DFT results

Task: estimate the r2SCAN meta-GGA result for an O atom (bonded to 2 In and 1 Ga; 3.42 Å from the defect) at an O vacancy (charge +2; the missing O was bonded to 1 In, 1 Ga and 1 Zn; nearest metals In at 2.6 Å, Zn at 2.7 Å, Zn at 2.8 Å, Ga at 2.9 Å and In at 3.1 Å) in non-crystalline InGaZnO4 formed by cooling at 270 kelvin per picosecond (remark: not checked against measurements; a learned potential made the glass; includes a lasting rearrangement of the glass; without the cell's charged background, about 0.2 eV higher per unit of positive charge; with the core hole its sign may differ).
Answer: initial-state ΔBE(O 1s) vs. the O mean in the defect-free film -0.20 eV and O 1s binding energy shift without final-state effects, relative to the same atom in the absence of the defect 0.28 eV